Calculated properties

Calculations on Al on Si's site near the interface of SiO2 on Si(001) (model 3) (1.6 Å into the amorphous SiO2 from interface 2, at a site bonded to 4 O) with DFT (r2SCAN) (remark: one site in one model; shallow levels aren't counted) yield a thermodynamically stable charge state across the entire band gap of Si of -1 e.